- AsAt2Cd4P in I-4: r²SCAN-L average volume per atom 34.5 Å³/atom